[rev-vdW-DF2] α-cristobalite SiO2(101) surface with 4.9 single silanol groups per nm², band of the symmetric C-H stretch of CH3 bonded to In (2 modes per cell) at the reacting site after the step Hf-O-H* + InMe3 → Hf-O-InMe2* + CH4 (earlier: HfCl4 binds at O-H and loses Cl as HCl, then H2O replaces the grafted group's Cl with OH, releasing HCl (three times)), simulation cell of 1.6 nm² (remark: the product may have lower forms): average length of the bonds undergoing the stretching vibration = 1.099 Å